Calculations on strontium trisulfide in Pc, monoclinic with HSE06 hybrid DFT yield a complexity factor of the holes in HSE06 of 1.0, a hole mass in HSE06, in the lightest direction of 0.84 mₑ, a hole mass in HSE06, in the heaviest direction of 1.12 mₑ, a least vertical distance from the holes' band to the next, near its edge, in HSE06 of 0.71 eV, an assured complexity factor of the holes in HSE06 of 1.0 and an assured density-of-states mass of the holes in HSE06 of 0.97 mₑ.
With HSE06 hybrid DFT, we obtain for barium zincate in P3₁21, trigonal a complexity factor of the holes in HSE06 of 1.3, a hole mass in HSE06, in the lightest direction of 3.92 mₑ, a hole mass in HSE06, in the heaviest direction of 4.61 mₑ, a least vertical distance from the holes' band to the next, near its edge, in HSE06 of 0.01 eV, an assured complexity factor of the holes in HSE06 of 1.3 and an assured density-of-states mass of the holes in HSE06 of 3.78 mₑ.
With HSE06 hybrid DFT, we obtain for barium trisulfide in P4̄2₁m, tetragonal a complexity factor of the holes in HSE06 of 0.9, a hole mass in HSE06, in the lightest direction of 1.44 mₑ, a hole mass in HSE06, in the heaviest direction of 1.86 mₑ, a least vertical distance from the holes' band to the next, near its edge, in HSE06 of 0.04 eV, an assured complexity factor of the holes in HSE06 of 0.9 and an assured density-of-states mass of the holes in HSE06 of 1.62 mₑ.
Calculations on zinc oxide in F4̄3m, cubic with HSE06 hybrid DFT yield a complexity factor of the holes in HSE06 of 2.3, a hole mass in HSE06, in the lightest direction of 1.58 mₑ, a hole mass in HSE06, in the heaviest direction of 1.58 mₑ, a least vertical distance from the holes' band to the next, near its edge, in HSE06 of 0.00 eV, an assured complexity factor of the holes in HSE06 of 2.3 and an assured density-of-states mass of the holes in HSE06 of 2.80 mₑ.